[PBEsol on HSE06 geometries] zinc-blende InP (F-43m), silicon–vacancy complex (Si_In–V_In), charge -1, spin 1/2, about C1 symmetry, nucleus: In with 4 P at 2.55 to 2.57 Å, 2.56 Å from the atom with the most spin (remark: the isotropic part lacks core polarization): isotropic ¹¹⁵In hyperfine coupling a = -64.0 MHz, axial ¹¹⁵In hyperfine coupling b (A∥ = a + 2b) = -1.24 MHz
[PBEsol on HSE06 geometries] bixbyite In2O3, fluorine–zinc complex (F_O–Zn_In), charge +1, spin 1/2, on the In site with 6 O at a mean 2.19 Å, about C1 symmetry, nucleus: In with 6 O at 2.12 to 2.26 Å, 3.86 Å from the atom with the most spin (remark: the isotropic part lacks core polarization): isotropic ¹¹⁵In hyperfine coupling a = -51.5 MHz, axial ¹¹⁵In hyperfine coupling b (A∥ = a + 2b) = 0.09 MHz